With r2SCAN, we obtain for Sr₅Pd₃ in I4/mcm an energy width ΔE of the hyperbolic window of 0.00 eV and an average interband dielectric loss factor ε″ over the 800–2500 nm band of 26.
With r2SCAN, we obtain for Ta₃VGe₂C₂ in P3m1 an energy width ΔE of the hyperbolic window of 0.00 eV and an average interband dielectric loss factor ε″ over the 800–2500 nm band of 42.
Calculations on Y₃Pt₄Al₇ in C2/m with r2SCAN yield an energy width ΔE of the hyperbolic window of 0.00 eV and an average interband dielectric loss factor ε″ over the 800–2500 nm band of 45.
Calculations on Ta₃NbW in C2/m with r2SCAN yield an energy width ΔE of the hyperbolic window of 0.00 eV and an average interband dielectric loss factor ε″ over the 800–2500 nm band of 23.
Calculations on Hf3Pt3Zn2 in P63/mcm with r2SCAN yield an energy width ΔE of the hyperbolic window of 0.00 eV and an average interband dielectric loss factor ε″ over the 800–2500 nm band of 37.
With r2SCAN, we obtain for ZnGaAl in I4mm an energy width ΔE of the hyperbolic window of 0.00 eV and an average interband dielectric loss factor ε″ over the 800–2500 nm band of 52.
With r2SCAN, we obtain for SrCu₆Sb₂ in P4/mmm an energy width ΔE of the hyperbolic window of 0.00 eV and an average interband dielectric loss factor ε″ over the 800–2500 nm band of 25.
Calculations on Y₄Ni₂Zn₃ in P2/m with r2SCAN yield an energy width ΔE of the hyperbolic window of 0.00 eV and an average interband dielectric loss factor ε″ over the 800–2500 nm band of 38.
With r2SCAN+rVV10, we obtain for Ba₂RhPt in R3m an energy width ΔE of the hyperbolic window of 0.00 eV and an average interband dielectric loss factor ε″ over the 800–2500 nm band of 14.
Calculations on YGeBi in Cmcm with r2SCAN+rVV10 yield an energy width ΔE of the hyperbolic window of 0.00 eV and an average interband dielectric loss factor ε″ over the 800–2500 nm band of 32.
With r2SCAN, we obtain for BaPd₂AgIn₄ in R3̄m an energy width ΔE of the hyperbolic window of 0.00 eV and an average interband dielectric loss factor ε″ over the 800–2500 nm band of 27.
Calculations on Hf6Al7 in R-3m with r2SCAN yield an energy width ΔE of the hyperbolic window of 0.00 eV and an average interband dielectric loss factor ε″ over the 800–2500 nm band of 45.
Calculations on Ca₂Pt₄Ga₃Bi in P4̄m2 with r2SCAN yield an energy width ΔE of the hyperbolic window of 0.00 eV and an average interband dielectric loss factor ε″ over the 800–2500 nm band of 46.
With r2SCAN, we obtain for Y5ZnSi2 in I4/mcm an energy width ΔE of the hyperbolic window of 0.00 eV and an average interband dielectric loss factor ε″ over the 800–2500 nm band of 37.
Calculations on ordered SrMg₀.₅Zn₁.₅In₂ in P4̄m2 with r2SCAN yield an energy width ΔE of the hyperbolic window of 0.00 eV and an average interband dielectric loss factor ε″ over the 800–2500 nm band of 18.
With r2SCAN, we obtain for Hf₂Zr₃Rh₃ in Immm an energy width ΔE of the hyperbolic window of 0.00 eV and an average interband dielectric loss factor ε″ over the 800–2500 nm band of 47.